First-principles data

Formula, System, Theory, Remark, Result
O-site N dopant in amorphous InGaZnO (In/Ga/Zn = 1/1/2), "O site, original bond lengths In–O 2.04 Å, Zn–O 2.07 Å, Zn–O 2.10 Å, In–O 2.17 Å", HISS, "a learned potential made the glass; not checked against measurements, and a related check on crystals missed; one site in one model", "reaction energy for filling the oxygen vacancy with ½N₂ (charge state 0 → -1, Fermi level at the CBM, negative if favorable) 0.09 eV; reaction energy for filling the oxygen vacancy with ½N₂ (charge state +2 → -1, Fermi level at the CBM, negative if favorable) -1.97 eV"
Cl_O defect in a-In-Ga-O (In/Ga = 1/5), "at an O site with original Ga–O bond lengths of 1.84, 1.84 and 1.92 Å", HSE06, a learned potential made the glass; not checked against measurements; one site in one model; includes a lasting rearrangement of the glass, "reaction energy for filling the oxygen vacancy with ½Cl₂ (charge state 0 → +1, Fermi level at the CBM, negative if favorable) -1.23 eV; reaction energy for filling the oxygen vacancy with ½Cl₂ (charge state +2 → +1, Fermi level at the CBM, negative if favorable) -2.97 eV"
Cl_O defect in a-In-Zn-O (In/Zn = 1/3), "O site, pre-defect nearest-neighbor distances 2.08 Å (In), 2.11 Å (In), 2.15 Å (Zn), 2.35 Å (In)", HSE06, a learned potential made the glass; not checked against measurements; one site in one model, "reaction energy for filling the oxygen vacancy with ½Cl₂ (charge state 0 → +1, Fermi level at the CBM, negative if favorable) -1.13 eV; reaction energy for filling the oxygen vacancy with ½Cl₂ (charge state +2 → +1, Fermi level at the CBM, negative if favorable) -0.63 eV"
substitutional F at the O site in amorphous InGaZnO₄, "parent site O, CN = 4: Ga (1.91 Å), In (2.14, 2.26, 2.33 Å)", DD-PBE0, a learned potential made the glass; not checked against measurements; one site in one model, "reaction energy for filling the oxygen vacancy with ½F₂ (charge state 0 → +1, Fermi level at the CBM, negative if favorable) -4.73 eV; reaction energy for filling the oxygen vacancy with ½F₂ (charge state +2 → +1, Fermi level at the CBM, negative if favorable) -5.31 eV"